{"formula": "amorphous Mg–Al–Y–Si–O (19.5 at.% Mg, 17.6 at.% Al, 3.5 at.% Y, 2.8 at.% Si and 56.7 at.% O)", "xc": "HSE06", "remark": "a learned potential made the glass", "calculated energy gap including band tails [eV]": 4.96}
{"formula": "amorphous As5S85Se10", "xc": "r2SCAN with HSE06's shift", "remark": "a learned potential made the glass", "n (λ = 1550 nm)": 2.162}
{"formula": "a-Zn₃₃.₉Ge₁₀.₇O₅₅.₄", "xc": "r2SCAN with HSE06's shift", "remark": "a learned potential made the glass", "n (λ = 633 nm)": 1.932}
{"formula": "amorphous germanium-silicon-antimony-sulfur (50 at.% Ge, 7 at.% Si, 13 at.% Sb and 30 at.% S)", "xc": "r2SCAN with HSE06's shift", "remark": "a learned potential made the glass; this method failed a lab check: Tauc gap, between like materials", "calculated Tauc bandgap Eg [eV]": 0.696}
{"formula": "amorphous Ge40Te50Se10", "xc": "r2SCAN with HSE06's shift", "remark": "a learned potential made the glass; this method failed a lab check: Tauc gap, between like materials", "calculated Tauc bandgap Eg [eV]": 0.468}
{"formula": "amorphous germanium-antimony-selenium (25 at.% Ge, 20 at.% Sb and 55 at.% Se)", "xc": "r2SCAN", "remark": "a learned potential made the glass", "static dielectric constant ε0": 20.5}
{"formula": "a-Sr₂₁.₂Al₁₂.₃Si₈.₉O₅₇.₅", "xc": "HSE06", "remark": "a learned potential made the glass", "calculated energy gap including band tails [eV]": 5.01}
{"formula": "amorphous Sn52Ge28W20 oxide", "xc": "r2SCAN with HSE06's shift", "remark": "a learned potential made the glass", "calculated Tauc bandgap Eg [eV]": 3.61, "n (λ = 633 nm)": 1.957}
{"formula": "a-Ti₂₄.₃Bi₉.₁La₁.₈O₆₄.₉", "xc": "r2SCAN+rVV10", "remark": "a learned potential made the glass", "material density [g/cm^3]": 5.511, "Young's modulus [GPa]": 91.1, "average coordination number of the cations": 5.77, "average bond length d_avg [Å]": 2.087, "ΔEf [eV atom⁻¹]": -2.89}
{"formula": "a-Nb₁₂.₃La₁₂Hf₉O₆₆.₇", "xc": "r2SCAN", "remark": "a learned potential made the glass", "static dielectric constant ε0": 23.1}
{"formula": "amorphous germanium-antimony-sulfur (18 at.% Ge, 26 at.% Sb and 56 at.% S)", "xc": "r2SCAN with HSE06's shift", "remark": "a learned potential made the glass; this method failed a lab check: Tauc gap, between like materials", "calculated Tauc bandgap Eg [eV]": 1.43}
{"formula": "a-Hf₂₆.₅La₆.₂Si₁.₇O₆₅.₆", "xc": "r2SCAN+rVV10", "remark": "a learned potential made the glass", "material density [g/cm^3]": 8.598, "Young's modulus [GPa]": 129, "average coordination number of the cations": 6.38, "average bond length d_avg [Å]": 2.167, "ΔEf [eV atom⁻¹]": -3.72}
{"formula": "amorphous Si oxynitride with 5% N", "xc": "r2SCAN with HSE06's shift", "remark": "a learned potential made the glass", "calculated Tauc bandgap Eg [eV]": 7.10, "n (λ = 633 nm)": 1.503}
{"formula": "amorphous Si31S43Se26", "xc": "r2SCAN", "remark": "a learned potential made the glass", "static dielectric constant ε0": 5.45}
{"formula": "a-Zr₂₅.₃La₁₅.₅O₂₉.₆N₂₉.₆", "xc": "r2SCAN with HSE06's shift", "remark": "a learned potential made the glass", "calculated Tauc bandgap Eg [eV]": 3.06, "n (λ = 633 nm)": 2.519}
{"formula": "amorphous Ge25Te40Se35", "xc": "r2SCAN", "remark": "a learned potential made the glass", "static dielectric constant ε0": 15.0}